{"compound": "diamond cubic Si", "space_group": "Fd3̄m", "system": "Al_Si–In_Si complex, charge -1, spin 1/2, about C3v symmetry, nucleus: Si with 3 Si at 2.33 to 2.34 Å and 1 In at 2.52 Å, 4.17 Å from the atom with the most spin, mean of 3 alike", "method": "r2SCAN on HSE06 geometries", "remark": "the isotropic part lacks core polarization", "isotropic ²⁹Si hyperfine coupling a [MHz]": -8.80, "axial ²⁹Si hyperfine coupling b (A∥ = a + 2b) [MHz]": -3.47}